CaAgBiS3 [P21/m, monoclinic] by r²SCAN+SOC -> valence-band spin splitting 0.00 meV, spin-splitting coefficient αVB 0.00 eV Å, conduction-band spin splitting 0.00 meV, spin-splitting strength α in the conduction band 0.00 eV Å
MgZn4Se5 [P3m1] by r²SCAN+SOC -> valence-band spin splitting 0.00 meV, conduction-band spin splitting 0.00 meV
C25H34O3 [P1] by r²SCAN+SOC -> valence-band spin splitting 0.00 meV, conduction-band spin splitting 0.00 meV
Li2TlPS4 [I-42m, tetragonal] by r²SCAN+SOC -> valence-band spin splitting 0.00 meV, conduction-band spin splitting 0.00 meV
C10H10HgI2N4 [P-1] by r²SCAN+SOC -> valence-band spin splitting 0.00 meV, spin-splitting coefficient αVB 0.00 eV Å, conduction-band spin splitting 0.00 meV, spin-splitting strength α in the conduction band 0.00 eV Å
TlSbO3 [P-31c] by r²SCAN+SOC -> valence-band spin splitting 0.00 meV, spin-splitting coefficient αVB 0.00 eV Å, conduction-band spin splitting 0.00 meV, spin-splitting strength α in the conduction band 0.00 eV Å
ZnC2O4·4H2O [P3121, trigonal] by r²SCAN+SOC -> valence-band spin splitting 0.00 meV, conduction-band spin splitting 0.00 meV
C15H9Br3N2O4S [P-1] by r²SCAN+SOC -> valence-band spin splitting 0.00 meV, spin-splitting coefficient αVB 0.00 eV Å, conduction-band spin splitting 0.00 meV, spin-splitting strength α in the conduction band 0.00 eV Å
TlAlBr4 [P2/c] by r²SCAN+SOC -> valence-band spin splitting 0.00 meV, spin-splitting coefficient αVB 0.00 eV Å, conduction-band spin splitting 0.00 meV, spin-splitting strength α in the conduction band 0.00 eV Å
CsTl2In3F12 [R-3m] by r²SCAN+SOC -> valence-band spin splitting 0.00 meV, spin-splitting coefficient αVB 0.00 eV Å, conduction-band spin splitting 0.00 meV, spin-splitting strength α in the conduction band 0.00 eV Å
Ca4AsTe2Cl [P2/m] by r²SCAN+SOC -> valence-band spin splitting 0.00 meV, spin-splitting coefficient αVB 0.00 eV Å, conduction-band spin splitting 0.00 meV, spin-splitting strength α in the conduction band 0.00 eV Å
LiCa2Zn2P3 [P63/mmc, hexagonal] by r²SCAN+SOC -> valence-band spin splitting 0.00 meV, spin-splitting coefficient αVB 0.00 eV Å, conduction-band spin splitting 0.00 meV, spin-splitting strength α in the conduction band 0.00 eV Å